## surface dissociation step H2(ad) → 2 H(ad) on ruthenium(10-11)
RPBE//rev-vdW-DF2 results
remark: not checked against measurements
energy of reaction with all species adsorbed separately: -0.74 eV

## polar o-HfO2 co-doped on the cation sublattice with La (3.12%) and Nb (3.12%), zero external stress, random alloy modelled by one Hf30LaNbO64 SQS
DFT-r2SCAN results
remark: not checked against measurements
computed E_gap (counting any defect levels): 3.51 eV